Computed values

r2SCAN meta-GGA gives PtPd2NiGe2 (space group P-4m2, No. 115) a density of states N(E) averaged over approximately E_F ± 0.2 eV of 0.192 states/eV per atom, an unscreened plasma energy averaged over polarisation directions of 2.896 eV, a free-carrier plasma energy in the ab plane of 3.005 eV, a ħω_p,c of 2.665 eV, a (ρλ)_avg over directions of 33.71 10⁻¹⁶ Ω m² and a ρ_0λ within the basal plane of 29.25 10⁻¹⁶ Ω m².
r2SCAN meta-GGA predicts that Al5P2As2Bi (space group R3m) (-1.5% biaxial strain in the (0001) plane) has a density of states N(E) averaged over approximately E_F ± 0.2 eV of 0.072 states/eV per atom, a strain-induced change in total energy of 5.128 meV/atom and a mean in-plane normal stress in the tension-positive convention of -2.388 GPa.
HISS predicts that Hf2CS MAX phase has a density of states N(E) averaged over approximately E_F ± 0.2 eV of 0.153 states/eV per atom.
SG4 gives LaPt4Zn (space group P-6m2) a density of states N(E) averaged over approximately E_F ± 0.2 eV of 0.688 states/eV per atom.